Calculated properties

optB88-vdW//rev-vdW-DF2 predicts that CH3CH2OH* → CH3CH2O* + H* on Ir(111) with 1.9 hfac ligands per nm² preadsorbed (1.61 nm² cell, hfac: hexafluoroacetylacetonate) (remark: the same calculation in rev-vdW-DF2 missed its lab check on clean surfaces' barriers) has an activation energy (Ea) relative to the adsorbed reactant state of 1.05 eV and a reverse activation energy relative to the separately adsorbed products of 0.51 eV. RPBE//rev-vdW-DF2 predicts that HCOOH(ads) → COOH(ads) + H(ads) on Ru(10-15) at an O precoverage of 8.9 nm⁻² (periodic surface cell of 1.35 square nanometres) (remark: the layer rearranges into a higher form than its reference, and a lower one may exist; the search may have missed a lower arrangement of the layer) has an activation energy (Ea) relative to the adsorbed reactant state of 1.06 eV and a reverse activation energy relative to the separately adsorbed products of 0.45 eV. optB88-vdW//rev-vdW-DF2 gives N2H4* → NH2NH* + H* on Rh(111) with 2.5 Me-amd per nm² (1.57 nm² cell, Me-amd: N,N'-dimethylacetamidinate) (remark: the same calculation in rev-vdW-DF2 missed its lab check on clean surfaces' barriers) an activation energy (Ea) relative to the adsorbed reactant state of 0.86 eV and a reverse activation energy relative to the separately adsorbed products of 1.13 eV. r2SCAN+rVV10//rev-vdW-DF2 gives the surface reaction SiH2Cl2_ad → SiHCl2_ad + H_ad on Si-terminated TaSi2(10-12) in the presence of 9.2 coadsorbed Cl per nm² (periodic surface cell of 1.53 square nanometres) (remark: the same calculation in rev-vdW-DF2 missed its lab check on clean surfaces' barriers; the surface itself rearranges; the layer rearranges into a lower form than its reference; it may split as it lands; the layer has a lower arrangement that the search missed; the barrier may be too high, as the path starts above the reactants' lowest state; counts from the reactant's rearranged layer; the top may be too high, as its layer is in a higher form than the reactant's; may include a further rebuilding of the surface; the layer is metastable) an activation energy (Ea) relative to the adsorbed reactant state of 2.47 eV. RPBE//rev-vdW-DF2 gives scission of surface-bound Hf(NH)Cl into surface-bound HfCl and NH on the Hf/N termination of HfN(100) an activation energy (Ea) relative to the adsorbed reactant state of 2.62 eV. r2SCAN+rVV10//rev-vdW-DF2 predicts that the reaction Ni(tmeda)* → Ni* + tmeda* on Ni/Si-terminated NiSi(010) (axes b < a < c) (tmeda: tetramethylethylenediamine) (remark: the same calculation in rev-vdW-DF2 missed its lab check) has an activation energy (Ea) relative to the adsorbed reactant state of 0.75 eV. optB88-vdW//rev-vdW-DF2 predicts that the elementary step CH2CHCCH* + * → CH2CHCC* + H* on Ni2Al3(10-11) with Al termination (remark: the same calculation in rev-vdW-DF2 missed its lab check) has an activation energy (Ea) relative to the adsorbed reactant state of 1.58 eV and an apparent activation energy relative to the gas-phase reactant of -2.07 eV. r2SCAN+rVV10//rev-vdW-DF2 gives SiH4* → SiH3* + H* on the Ni-terminated δ-Ni2Si(100) surface (b < a < c setting) with 5.7 Cl/nm² preadsorbed (periodic surface cell of 1.05 square nanometres) (remark: the same calculation in rev-vdW-DF2 missed its lab check on clean surfaces' barriers) an activation energy (Ea) relative to the adsorbed reactant state of 0.35 eV, a reverse activation energy relative to the separately adsorbed products of 0.55 eV, an apparent activation energy relative to the gas-phase reactant of -1.39 eV and a coverage-induced shift of the transition-state energy from its clean-surface value, both relative to the gas phase of 0.47 eV. rev-vdW-DF2 gives SiH2Cl2* → SiH2Cl* + Cl* over Si-terminated Mo3Si(110) in the presence of 3.0 CO per nm² (periodic surface cell of 1.35 square nanometres) (remark: this method missed its lab check on clean surfaces' barriers; an adsorbed state may be short-lived; it may split as it lands) an activation energy (Ea) relative to the adsorbed reactant state of 0.32 eV. r2SCAN+rVV10//rev-vdW-DF2 predicts that bond cleavage in adsorbed SiHN(CH3)2 yielding SiN(CH3)2* + H* on the Mo/Si termination of tetragonal MoSi2(110) (remark: the same calculation in rev-vdW-DF2 missed its lab check; the top lies below the separated reactants or products) has an activation energy (Ea) relative to the adsorbed reactant state of 0.14 eV. rev-vdW-DF2 gives the reaction (CH3)3CNH2* → CH3C(CH2)(CH3)NH2* + H* on Mo(110) with 1.1 toluene per nm² preadsorbed (periodic surface cell of 1.75 square nanometres) (remark: this method missed its lab check on clean surfaces' barriers) an activation energy (Ea) relative to the adsorbed reactant state of 0.67 eV. RPBE//rev-vdW-DF2 gives the AlH(CH3)I* → AlH(CH3)* + I* step on the (001) face of Al/Cu-terminated η2-CuAl, indexed with b < c < a an activation energy (Ea) relative to the adsorbed reactant state of 0.23 eV and an apparent activation energy relative to the gas-phase reactant of -1.21 eV. rev-vdW-DF2 gives CCHCHCHCC(ads) → CCHCHCHC(ads) + C(ads) on mixed-terminated (Al/Ru) RuAl(110) (remark: this method missed its lab check) an activation energy (Ea) relative to the adsorbed reactant state of 1.22 eV. RPBE//rev-vdW-DF2 predicts that the reaction Al(dmap)(CH3)* → Al(CH3)* + dmap* on Al/Cu-terminated θ-CuAl2(101) (dmap: 1-dimethylamino-2-propoxide) has an activation energy (Ea) relative to the adsorbed reactant state of 1.26 eV. optB88-vdW//rev-vdW-DF2 gives the reaction CH2CNCCH* → CHCN* + CH2C* on Co/Si-terminated CoSi2(110) (remark: the same calculation in rev-vdW-DF2 missed its lab check; the barrier may be far too high, as the path may not begin at the reactant's lowest pose) an activation energy (Ea) relative to the adsorbed reactant state of 1.48 eV and an apparent activation energy relative to the gas-phase reactant of -2.47 eV. RPBE//rev-vdW-DF2 gives the reaction Ni(CH2CHCH2)(Cp)* → Ni(CH2CHCH2)* + (Cp)* on Al/Ni-terminated NiAl(110) precovered with 10.7 H per nm² (periodic surface cell of 0.94 square nanometres) (remark: a lower path may have been missed; DFT didn't follow the whole path; the reactant is unbound in this method, so this means little) an activation energy (Ea) relative to the adsorbed reactant state of 1.13 eV. r2SCAN+rVV10//rev-vdW-DF2 predicts that the reaction cyclo[CCCHCHCHCH]* → cyclo[CCCCHCHCH]* + H* on Si/Ti-terminated C54-TiSi2(131) (axes a < b < c) (remark: the same calculation in rev-vdW-DF2 missed its lab check) has an activation energy (Ea) relative to the adsorbed reactant state of 1.37 eV. r2SCAN+rVV10//rev-vdW-DF2 gives the reaction Al(N(CH3)2)3* → Al(N(CH3)2)2* + N(CH3)2* on Al-terminated D023-ZrAl3(110) (remark: the same calculation in rev-vdW-DF2 missed its lab check) an activation energy (Ea) relative to the adsorbed reactant state of 0.62 eV and an apparent activation energy relative to the gas-phase reactant of -2.45 eV. r2SCAN+rVV10//rev-vdW-DF2 gives the reaction Rh(CH2CHCH2)(CO)2* → Rh(CH2CHCH2)(CO)* + CO* on Si-terminated MnP-type RhSi(011) (axes b < a < c) precovered with 7.6 Cl per nm² (1.58 nm² cell) (remark: the same calculation in rev-vdW-DF2 missed its lab check on clean surfaces' barriers; the layer rearranges into a higher form than its reference, and a lower one may exist) an activation energy (Ea) relative to the adsorbed reactant state of 0.18 eV and an apparent activation energy relative to the gas-phase reactant of -1.30 eV.